First-principles data

gas-phase protolysis Pt(MeCp)(CH3)2I + HI → Pt(MeCp)(CH3)I2 + CH4
functional: ωB97M-V//ωB97X-D3(BJ)
remark: this method missed its lab check on activation energies
transition-state enthalpy at 298 K (relative to the separated reactants, singlet path, step 2 of 2): 103.8 kJ/mol

niobium phosphide in No. 109, NbAs-type structure, in tension along [001], other stresses relaxed
functional: r²SCAN
distance between the Nb-P neighbours that the load stretches most (at 0% tensile strain): 2.540 Å
distance between the Nb-P neighbours that the load stretches most (at 1% tensile strain): 2.547 Å
distance between the Nb-P neighbours that the load stretches most (at 2.5% tensile strain): 2.558 Å
distance between the Nb-P neighbours that the load stretches most (at 5% tensile strain): 2.578 Å
distance between the Nb-P neighbours that the load stretches most (at 7.5% tensile strain): 2.598 Å
distance between the Nb-P neighbours that the load stretches most (at 10% tensile strain): 2.620 Å